Calculated properties

FeCrTeO6 (P42nm) / r²SCAN+U, Reuss's bound at 300 K / bulk modulus at 300 K (Reuss average, r2SCAN+U): 201.6 GPa
rhombohedral CdNiF6 (R-3) / r²SCAN+U, Reuss's bound at 300 K / bulk modulus at 300 K (Reuss average, r2SCAN+U): 30.3 GPa
rhombohedral SrBi3Fe3TiO12 (R3) / r²SCAN+U, Reuss's bound at 300 K / bulk modulus at 300 K (Reuss average, r2SCAN+U): 105.0 GPa
monoclinic Ba4Ag2O7 (P21/c) / r²SCAN+U, Reuss's bound at 300 K / bulk modulus at 300 K (Reuss average, r2SCAN+U): 76.6 GPa
NiC2O4 (P21/c) / r²SCAN+U, Reuss's bound at 300 K / bulk modulus at 300 K (Reuss average, r2SCAN+U): 48.5 GPa
Y4NiMn3O12 (P-1) / r²SCAN+U, Reuss's bound at 300 K / bulk modulus at 300 K (Reuss average, r2SCAN+U): 175.9 GPa
monoclinic BaMn2O(PO4)2 (C2) / r²SCAN+U, Reuss's bound at 300 K / bulk modulus at 300 K (Reuss average, r2SCAN+U): 55.9 GPa
trigonal Mg2Ni2Ta2O9 (P-3c1) / r²SCAN+U, Reuss's bound at 300 K / bulk modulus at 300 K (Reuss average, r2SCAN+U): 170.9 GPa